| Crystal | Space group | Case | Method | Remark | Defect formation energy [eV] |
|---|---|---|---|---|---|
| Ca2Pd3AuGa4 | P-4m2, #115 | neutral palladium vacancy (V_Pd) (4-fold site), 30-atom cell, μi = μi(pure element) | HSE06 hybrid DFT | doubtful: it includes the strain energy of another functional's geometry | 1.53 |
| Fe5CoPt2 | I4/mmm, #139 | neutral cobalt vacancy (V_Co), 32-atom cell, μi = μi(pure element) | GGA-PBEsol | - | 1.80 |
| WMo5N6 | R32 | neutral W vacancy, 48-atom cell, from the pure elements | GGA-PBEsol | - | -0.98 |
| SnZnSe2 | Pmmn, #59 | neutral zinc vacancy (V_Zn), 32-atom cell, μi = μi(pure element) | HSE06 hybrid DFT | doubtful: it includes the strain energy of another functional's geometry | 1.78 |
| CdIn2GeN4 | I-42m, #121 | neutral native cadmium interstitial (Cd_i), 32-atom cell, μi = μi(pure element) | DFT-LDA | doubtful: it includes the strain energy of another functional's geometry | 5.28 |
| Hf3Rh2Al3 | P-62m, #189 | neutral rhodium antisite on the hafnium site (Rh_Hf), 24-atom cell, μi = μi(pure element) | PET-OMAD-S (machine-learned potential) | - | 0.68 |
| AgSn5 | Fmmm, #69 | neutral tin antisite on the silver site (Sn_Ag), 24-atom supercell, Sn-rich conditions | r2SCAN meta-GGA | - | 1.44 |
| CuCdAlS3 | Cm | neutral S vacancy (next to 1 Al, 2 Cd and 1 Cu), 36-atom cell, from the pure elements | MACE-MPA-0 (machine-learned potential) | - | 2.41 |
| NbRuAu | Cmcm, #63 | neutral gold vacancy (V_Au), 36-atom cell, μi = μi(pure element) | SevenNet-l3i5 (machine-learned potential) | - | 1.11 |
| HfAuAl | P-6m2, #187 | neutral aluminum antisite on the gold site (Al_Au), 36-atom cell, μi = μi(pure element) | SCAN | doubtful: it includes the strain energy of another functional's geometry | 0.90 |
| Nb8AsP7 | Amm2, #38 | neutral niobium vacancy (V_Nb) (site 4 of 6), 32-atom cell, μi = μi(pure element) | GGA-PBEsol | - | 4.58 |
| Sc5Rh2Au | Fmmm, #69 | neutral native gold interstitial (Au_i), 32-atom cell, μi = μi(pure element) | optB88-vdW | doubtful: it includes the strain energy of another functional's geometry | 0.57 |